1. diamond-cubic Ge in Fd-3m, Pd on a lattice site, experimental lattice constants, q = -2: DFT-r2SCAN (remark: such values missed their lab check; the ground state's spin is unsure; one k-point can split like atoms by about 0.3 eV) initial-state Ge 2p binding-energy shift from the perfect crystal (mean over 2 atoms 4.0 Å from the defect's centre, the 2nd highest in value of 3 sorts there) -0.53 eV, initial-state Ge 2p binding-energy shift from the perfect crystal (mean over 2 atoms 4.0 Å from the defect's centre, the highest in value of 3 sorts there) -0.35 eV, initial-state Ge 2p binding-energy shift from the perfect crystal (mean over 2 atoms 4.1 Å from the defect's centre, the lower in value of 2 sorts there) -0.61 eV, initial-state Ge 2p binding-energy shift from the perfect crystal (one atom 4.1 Å from the defect's centre, the higher in value of 2 sorts there) -0.55 eV
2. alpha-quartz GeO2 in P3121, complex formed by Al substituting for Ge and P substituting for Ge, net charge 0 e: DFT-r2SCAN (remark: such values missed their lab check) initial-state Ge 2p binding-energy shift from the perfect crystal (one atom 4.1 Å from the defect's centre) -0.45 eV, initial-state Ge 2p binding-energy shift from the perfect crystal (one atom 4.5 Å from the defect's centre) 0.51 eV